compound & system & theory & remark & result \\
\hline
Y on Ta's site in amorphous Ta4N & mean over sites & r²SCAN & not checked against measurements; a learned potential made the glass; only 1 site gave a value; sites were chosen for an easy hop of the host's atom & barrier to jump into a neighbouring Ta vacancy 0.18 eV; relative activation energy for vacancy hopping vs Ta (barrier difference less binding) -1.71 eV \\
substitutional yttrium on an tantalum site in a-Ta50N32O18 & avg. over sites & RPBE on r2SCAN geometries & not checked against measurements; a learned potential made the glass; sites were chosen for an easy hop of the host's atom & barrier to jump into a neighbouring Ta vacancy 0.42 eV \\
substitutional phosphorus on an tantalum site in a-Ir45Ta55 & avg. over sites & PBEsol on r2SCAN geometries & not checked against measurements; a learned potential made the glass; some hops end in hardly any well; only 2 sites gave a value; sites were chosen for an easy hop of the host's atom & barrier to jump into a neighbouring Ta vacancy 0.64 eV \\